{"compound": "monoclinic Ca2NiWO6", "space_group": "No. 14", "method": "HSE06", "calculated least direct gap [eV]": 4.31}